Calculated properties

[r2SCAN+rVV10] Na2Ga2GeS6 (space group Fdd2), Si substituting for Ge, 1 in 4 (remark: doubtful: it includes the strain energy of another functional's geometry): energy of substitution = -1.11 eV
[v2-sregTM] tetragonal MgCu₂SnTe₄ (space group No. 111) (remark: doubtful: the average over energy may be far from the value at the Fermi level itself, and can even change the other way): DOS near EF (about ±0.4 eV) = 0.201 states/eV per atom